Computed values

* N at the Σ5 (310)[001] symmetric tilt grain boundary in fcc Rh, one solute atom per 0.91 nm²: GGA-PBEsol (remark: only its sign in r2SCAN was checked against measurements) Rice-Wang change in work of separation per solute atom, solute at its most stable site on either fracture surface (negative if embrittling) -1.20 eV
* Ni impurity at the Σ5 (310)[001] symmetric tilt grain boundary in face-centered cubic Cu, solute coverage of one atom per 0.81 nm²: r2SCAN meta-GGA (remark: only its sign was checked against measurements) Rice-Wang change in work of separation per solute atom, solute at its most stable site on either fracture surface (negative if embrittling) -0.01 eV, segregation-induced change in ideal work of fracture per unit area, solute at its most stable site on either fracture surface 0.00 J m⁻²
* P at the Σ13 (510) symmetric tilt grain boundary about [001] in bcc Mo, solute coverage of one atom per 0.76 nm²: GGA-PBEsol (remark: only its sign in r2SCAN was checked against measurements) Rice-Wang change in work of separation per solute atom, solute at its most stable site on either fracture surface (negative if embrittling) -0.79 eV
* Ru substituting for Al at the (211) twin boundary in θ-CuAl2, one solute atom per 0.74 nm²: RPBE (remark: not checked against measurements) Rice-Wang change in work of separation per solute atom, solute at its most stable site on either fracture surface (negative if embrittling) 0.25 eV
* N at the coincidence interface of Ru(0001) with bcc Ta(110), one solute atom per 0.76 nm², matched at 6:5 surface cells, rotated by 19.5°, Ta strained by 0.2% and -1.8%: r2SCAN meta-GGA (remark: this method missed its lab check; an idealized interface, with no sites tried inside the Ta; the conductor would break within itself first) Rice-Wang strengthening energy per solute atom (positive = strengthening, negative = embrittling), solute remaining on the Ta surface -1.27 eV, segregation-induced change in ideal work of fracture per unit area, solute ending up on the Ta fracture surface -0.27 J m⁻²
* S on the Ni sublattice at the Σ5 (210)[001] symmetric tilt GB of NiSi2 with the fluorite structure, solute coverage of one atom per 1.30 nm²: r2SCAN meta-GGA (remark: not checked against measurements; the cut leaves faces that lie above the crystal's plain ones) Rice-Wang change in work of separation per solute atom, solute at its most stable site on either fracture surface (negative if embrittling) -2.58 eV, segregation-induced change in ideal work of fracture per unit area, solute at its most stable site on either fracture surface -0.32 J m⁻², free surface segregation energy E_seg (bulk NiSi2 substitutional reference, solute in its lowest-energy site on either fracture surface, exothermic negative) -5.40 eV
* interstitial C at the Σ5 symmetric tilt grain boundary (310)[001] in Al3Sc with the L12 (Cu3Au) structure, solute coverage of one atom per 1.06 nm²: r2SCAN meta-GGA (remark: not checked against measurements) Rice-Wang change in work of separation per solute atom, solute at its most stable site on either fracture surface (negative if embrittling) -0.01 eV, segregation-induced change in ideal work of fracture per unit area, solute at its most stable site on either fracture surface 0.00 J m⁻², E(solute at its most stable site on either fracture surface) − E(solute on an interstitial site in bulk Al3Sc) -0.88 eV
* solute Nb at the Mo(110)/bcc-Ta(110) CSL heterointerface, one solute atom per 0.63 nm², with Ta strained 1.1% and 1.1% to fit a 9:8 surface-cell match at 19.5° rotation: r2SCAN meta-GGA (remark: this method missed its lab check; an idealized interface, with no sites tried inside the Ta; an atom of the conductor has entered the other material) Rice-Wang strengthening energy per solute atom (positive = strengthening, negative = embrittling), solute remaining on the Mo surface -0.27 eV, segregation-induced change in ideal work of fracture per unit area, solute ending up on the Mo fracture surface -0.07 J m⁻²
* S at the coincidence interface of Cu(111) with β-Si3N4(0001), one solute atom per 0.50 nm², matched at 9:1 surface cells, rotated by 0°, Si3N4 strained by -0.3% and -0.3%: RPBE (remark: the same calculation in r2SCAN missed its lab check; an idealized interface, with no sites tried inside the Si3N4; the conductor would break within itself first; the fracture surfaces are metastable; includes a transfer of charge that parted faces wouldn't have) free-surface minus interface segregation energy per solute atom (Rice-Wang, negative = embrittling), with the solute on the Si3N4 fracture surface -0.06 eV
* O interstitial solute at the Sigma 5 (310) symmetric tilt grain boundary with tilt axis [001] in CsCl-type NiAl, solute coverage of one atom per 0.78 nm²: RPBE (remark: not checked against measurements) Rice-Wang ΔW_sep per solute, no solute migration to a better surface site after cleavage (< 0 embrittling) -0.03 eV
* interstitial C at the coincidence interface of Al-terminated θ-CuAl2(001) with two sheets of graphene, one solute atom per 1.08 nm², matched at 3:20 surface cells, rotated by 15°, graphene strained by 3.5% and -0.4%: RPBE+D4 (remark: the same calculation in r2SCAN missed its lab check; an idealized interface, with no sites tried inside the graphene) change in ideal cleavage energy per impurity atom with the impurity staying on graphene (Rice–Wang, negative if weakening) 5.00 eV
* interfacial Ta in the Mo(110)/N-TiN(111) coincidence interface (N-terminated TiN), area per solute 0.98 nm², supercell with 14:13 surface cells, rotation angle 0.8°, in-plane strains in TiN of 0.2% and -2.7%: GGA-PBEsol (remark: the same calculation in r2SCAN missed its lab check; an idealized interface, with no sites tried inside the TiN; the fracture surfaces are metastable) Rice-Wang strengthening energy per solute atom (positive = strengthening, negative = embrittling), solute remaining on the Mo surface 0.47 eV